Calculated properties

Q: What does B2GP-PLYP-D3(BJ)//ωB97X-D3(BJ) give for the gas-phase dissociative electron attachment e⁻ + Zr(NH2)(NMe2)2 → Zr(NMe2)2⁻ + NH2 (remark: not checked against measurements; spin-contaminated)?
A: The reaction threshold energy from thermochemistry at 0 K is 4.18 eV.

Task: estimate the ωB97M-V//ωB97X-D3(BJ) result for e + WFCl₄ → F + WCl₄+ + 2e (dissociative ionization, gas phase) (remark: not checked against measurements).
Answer: reaction threshold energy from thermochemistry at 0 K 12.49 eV

Task: estimate the B2GP-PLYP-D3(BJ)//ωB97X-D3(BJ) result for gas-phase negative ion formation via e⁻ + WCl₂Br₃ → WCl₂Br₂ + Br⁻ (remark: not checked against measurements).
Answer: reaction threshold energy from thermochemistry at 0 K -0.94 eV

Q: What does r²SCAN-D4//ωB97X-D3(BJ) give for the gas-phase dissociative ionization e⁻ + GaH2(OEt) → GaH(OEt)⁺ + H + 2 e⁻ (remark: not checked against measurements)?
A: The reaction threshold energy from thermochemistry at 0 K is 10.24 eV.

Q: What does PBE0-D3(BJ)//ωB97X-D3(BJ) give for the gas-phase dissociative ionization e⁻ + AlMe2(iPr) → AlMe2 + iPr⁺ + 2 e⁻ (remark: not checked against measurements)?
A: The reaction threshold energy from thermochemistry at 0 K is 10.23 eV.

Task: estimate the B2GP-PLYP-D3(BJ)//ωB97X-D3(BJ) result for dissociative electron attachment to gas-phase IrF₃Cl yielding IrF₃⁻ + Cl (remark: not checked against measurements; a ground state's spin is unsure).
Answer: reaction threshold energy from thermochemistry at 0 K -0.06 eV

Task: estimate the r²SCAN-D4//ωB97X-D3(BJ) result for the gas-phase ion-pair formation e⁻ + NiHBr → NiBr⁺ + H⁻ + e⁻ (remark: not checked against measurements; a ground state's spin is unsure).
Answer: reaction threshold energy from thermochemistry at 0 K 10.52 eV

Q: What does r²SCAN-D4//ωB97X-D3(BJ) give for the gas-phase ion-pair dissociation e⁻ + MoHCl₂ → MoCl₂⁺ + H⁻ + e⁻ (remark: not checked against measurements)?
A: The reaction threshold energy from thermochemistry at 0 K is 10.33 eV.

Task: estimate the r²SCAN-D4//ωB97X-D3(BJ) result for the gas-phase dissociative electron attachment e⁻ + BMe2(NMe2) → BMe2 + NMe2⁻ (remark: not checked against measurements).
Answer: reaction threshold energy from thermochemistry at 0 K 4.47 eV

Q: What does CCSD(T)//ωB97X-D3(BJ) give for e + ScCl₃(AsH₃) → Cl + ScCl₂(AsH₃)+ + 2e (dissociative ionization, gas phase) (remark: not checked against measurements)?
A: The reaction threshold energy from thermochemistry at 0 K is 11.64 eV.

Q: What does PBE0-D3(BJ)//ωB97X-D3(BJ) give for the gas-phase dissociative electron attachment e⁻ + InMe2(PH3) → InMe(PH3) + CH3⁻ (remark: not checked against measurements)?
A: The reaction threshold energy from thermochemistry at 0 K is 1.29 eV.

Task: estimate the ωB97M-V//ωB97X-D3(BJ) result for electron-impact ion-pair formation from gas-phase Ag(PF₃) giving Ag⁺ + PF₃⁻ (remark: not checked against measurements; unsure, as CCSD(T) disagrees).
Answer: reaction threshold energy from thermochemistry at 0 K 7.67 eV

Task: estimate the CCSD(T)//ωB97X-D3(BJ) result for the gas-phase reaction e + ReO₂H → Re(O)H + O⁺ + 2e (remark: not checked against measurements; a ground state's spin is unsure).
Answer: reaction threshold energy from thermochemistry at 0 K 20.27 eV

Q: What does ωB97M-V//ωB97X-D3(BJ) give for the gas-phase ion-pair formation e⁻ + imidazole → C3H3N2⁺ (SMILES C1=CN=C[N]1) + H⁻ + e⁻ (remark: not checked against measurements)?
A: The reaction threshold energy from thermochemistry at 0 K is 12.84 eV.

Q: What does PBE0-D3(BJ)//ωB97X-D3(BJ) give for the gas-phase reaction e + SiO(OH)₂ → Si(OH)₂ + O⁺ + 2e (remark: not checked against measurements)?
A: The reaction threshold energy from thermochemistry at 0 K is 19.44 eV.

Q: What does PBE0-D3(BJ)//ωB97X-D3(BJ) give for dissociative ionization of gaseous MoCl₅(NH₂) by electron impact to give MoCl₅ + NH₂⁺ + 2 e⁻ (remark: not checked against measurements)?
A: The reaction threshold energy from thermochemistry at 0 K is 12.47 eV.